Calculated properties

A (10-11)-oriented surface of Ce2O2S [No. 164] (d_slab = 12.1 Å) was studied in PBEsol+SOC, where its net magnetic moment μ equals 0.38 μ_B/atom. CaZrNb2O8 [No. 119] was studied in mBJ, where its electron band mass equals 0.97 m₀. Within DFT (r2SCAN), an Al dopant on a Zn site (Al_Zn) (12-fold site) in Zr3Zn3N [No. 227] (1 out of 12) is found to have an energy of substitution of -0.44 eV. Within DFT (LDA), an Au dopant on a Zn site (Au_Zn) in CaPtZnAl2 [No. 107] (1 out of 9) (remark: doubtful: it includes the strain energy of another functional's geometry) is found to have an energy of substitution of -0.92 eV. A Sc dopant on a Lu site (Sc_Lu) in LuCuIn [No. 157] (1 out of 9) was studied in MACE-MPA-0 (machine-learned potential), where its energy of substitution equals 0.16 eV. A neutral native Nb interstitial (Nb_i) in NbTi2Si2C5 [No. 156] (calculated in a cell of 30 atoms) was studied in DFT (r2SCAN) (remark: doubtful: the cells may differ in a second way, such as a distortion that only some of them made, so their differences needn't come from the stated change), where its N(E) within ~0.4 eV of EF equals 0.161 states/eV per atom. Within DFT-PBEsol, a (110)-oriented surface of YRhPdZn [No. 216] (d_slab = 11.4 Å) is found to have a N(E) within ~0.2 eV of EF of 0.436 states/eV per atom. Within DFT-PBEsol, a (100)-oriented surface of ordered Hg0.75Zn0.25Te [No. 121] (d_slab = 9.6 Å) is found to have a theoretical minimum direct energy gap of 1.200 eV. Within hybrid DFT (HSE06), a (100)-oriented surface of Y3PSb2 [No. 139] (d_slab = 8.4 Å) is found to have a N(E) within ~0.2 eV of EF of 0.132 states/eV per atom. Within hybrid DFT (HSE06), the (10-10) surface of CaHgSn [P63mc] (12.5 Å film) is found to have a theoretical bandgap of 0.00 eV. Within r2SCAN+D3(BJ), Ba4Cd4P4Br3Cl [No. 160] (remark: doubtful: it includes the strain energy of another functional's geometry) is found to have a formation enthalpy of -1.31 eV per atom. Within PET-OMat-S (machine-learned potential), a Fe dopant on a Sn site (Fe_Sn) in Ti2Sn [No. 194] (1 out of 12) is found to have an energy of substitution of 0.48 eV. Within DFT-PBEsol, a Pd dopant on a Ni site (Pd_Ni) (next to 6 Pr and 3 Zn) in PrNiZn [No. 189] (x_Pd = 16.7%) is found to have a lattice parameter a of 6.789 angstrom, a lattice constant c of 3.994 angstrom, a doped-site bond distance d_avg, averaged over the 9 nearest neighbours of 2.847 angstrom and a relative change in mean atomic volume of 2.353 %. Within PET-MAD-S 1.6 (machine-learned potential), F substituting for B in WB [C2/c] (1 in 14) is found to have an energy of substitution of 1.72 eV. ZrRuSi [P21/m] was studied in DFT (LDA), where its theoretical bandgap equals 0.00 eV. When ZrRuSi (Fe2P type, P-62m) is measured, the band gap is 0 eV (a metal, no gap). Within DFT (r2SCAN), Na2LaSbS4 [No. 10] is found to have an average distance from S to its 6 nearest neighbors of 2.895 angstrom. Within HISS, a neutral native As interstitial (As_i) in MgRuAs [No. 62] (calculated in a cell of 24 atoms) is found to have a N(E) within ~0.4 eV of EF of 0.220 states/eV per atom. Ca2Pt3AgGe4 [P-4m2] was studied in DFT (r2SCAN), where its lattice parameter a equals 4.338 angstrom and its lattice constant c equals 10.18 angstrom. Bi3InSe6 [No. 36] was studied in SCAN+rVV10, where its theoretical minimum direct energy gap equals 0.976 eV. Within DFT (r2SCAN), NbSe2 [No. 194] is found to have a N(E) within ~0.4 eV of EF of 0.603 states/eV per atom. A (11-20)-oriented surface of HfWSi2C4 [No. 156] (d_slab = 6.4 Å) was studied in DFT (r2SCAN), where its average distance from each atom to its closest neighbor equals 1.895 angstrom, its slab thickness between the outermost nuclei equals 5.567 angstrom and its shortest nearest-neighbor distance equals 1.777 angstrom. AgCu2I4 [No. 5] was studied in hybrid DFT (HSE06), where its theoretical bandgap equals 0.00 eV. A (010)-oriented surface of Y2ScIn3Se6 [No. 12] (d_slab = 12.0 Å) was studied in MS1, where its electron affinity χ equals 2.86 eV. A (11-20)-oriented surface of YNiCuZn [No. 160] (d_slab = 4.1 Å) was studied in DFT (r2SCAN), where its theoretical bandgap equals 0.00 eV.